Simulation summary

crystal  symmetry  system  method  remark  migration barrier for O by vacancies along the easiest path, by HSE06 [eV]
TbCrO3  Pnma  -  HSE06 (on a learned potential's structures, which DFT didn't relax again where its forces were small, with any size correction from that potential's own relaxations, and in HSE06's lattice)  here with no correction for the supercell's size  0.98
GdMnO$_{3}$ (gadolinium manganite)  #62  ion: O, by: vacancy, directions: 1  a search for hops corrected in HSE06 (with a learned potential, which alone relaxed some or all structures)  -  0.89
CaCu2O4  I41/a  -  a search for hops corrected in HSE06 (with a learned potential, which alone relaxed some or all structures)  -  1.37
ecandrewsite (zinc metatitanate)  -  -  HSE06 (on a learned potential's structures, which DFT didn't relax again where its forces were small, with any size correction from that potential's own relaxations, and in HSE06's lattice)  here with no correction for the supercell's size  0.73
TiSnO$_{4}$  #65  -  a search for hops corrected in HSE06 (with a learned potential, which alone relaxed some or all structures)  here with no correction for the supercell's size  1.67
LiNiMnO$_{4}$  #74  -  a search for hops corrected in HSE06 (with a learned potential, which alone relaxed some or all structures)  -  1.76
Ga$_{2}$MoO$_{6}$  #136  ion: O, by: vacancy, directions: 1  a search for hops corrected in HSE06 (with a learned potential, which alone relaxed some or all structures)  here with no correction for the supercell's size  0.90
Al2SeO6  P42/mnm  ion: O, by: vacancy, directions: 1  a search for hops corrected in HSE06 (with a learned potential, which alone relaxed some or all structures)  here with no correction for the supercell's size  1.98
Zn$_{2}$VO$_{4}$  #74  -  HSE06 (on a learned potential's structures, which DFT didn't relax again where its forces were small, with any size correction from that potential's own relaxations, and in HSE06's lattice)  -  1.37
BaSn$_{2}$O$_{3}$  #15  -  HSE06 (on a learned potential's structures, which DFT didn't relax again where its forces were small, with any size correction from that potential's own relaxations, and in HSE06's lattice)  here with no correction for the supercell's size  0.98
Hg$_{2}$NiTeO$_{6}$  #148  -  HSE06 (on a learned potential's structures, which DFT didn't relax again where its forces were small, with any size correction from that potential's own relaxations, and in HSE06's lattice)  here with no correction for the supercell's size  1.51
GaVO4  P2/c  -  HSE06 (on a learned potential's structures, which DFT didn't relax again where its forces were small, with any size correction from that potential's own relaxations, and in HSE06's lattice)  here with no correction for the supercell's size  1.09
Li$_{6}$Mn$_{15}$O$_{32}$  #2  -  a search for hops corrected in HSE06 (with a learned potential, which alone relaxed some or all structures)  -  2.09
Ba$_{2}$CeMnO$_{5}$  #36  ion: O, by: vacancy, directions: 1  a search for hops corrected in HSE06 (with a learned potential, which alone relaxed some or all structures)  here with no correction for the supercell's size  1.03
V$_{2}$O$_{5}$ (vanadium pentoxide)  #59  -  HSE06 (on a learned potential's structures, which DFT didn't relax again where its forces were small, with any size correction from that potential's own relaxations, and in HSE06's lattice)  here with no correction for the supercell's size  1.11
Ba$_{7}$Mn$_{6}$O$_{19}$  #12  ion: O, by: vacancy, directions: 1  a search for hops corrected in HSE06 (with a learned potential, which alone relaxed some or all structures)  here with no correction for the supercell's size  0.92